DFT results

* gas-phase reaction Rh(EtCp)(C2H4)2 → Rh(EtCp)(C2H4) + C2H4: CCSD(T)//PBE0-D3(BJ) (remark: not checked against measurements) bond dissociation enthalpy at 298 K 170.5 kJ/mol
* gas-phase reaction Al(OH)2 → Al(OH) + OH: ωB97M(2)//PBE0-D3(BJ) (remark: not checked against measurements) bond dissociation enthalpy at 298 K 324.3 kJ/mol
* gas-phase reaction Ru(Me-amd)2 → Ru(Me-amd) + Me-amd, Me-amd: N,N'-dimethylacetamidinato: ωB97M(2)//PBE0-D3(BJ) (remark: not checked against measurements; a ground state's spin is unsure) bond dissociation enthalpy at 298 K 461.7 kJ/mol
* gas-phase reaction RhCl(CO)2 → RhCl(CO) + CO: CCSD(T)//PBE0-D3(BJ) (remark: not checked against measurements; spin-orbit coupling is treated only roughly) bond dissociation enthalpy at 298 K 195.4 kJ/mol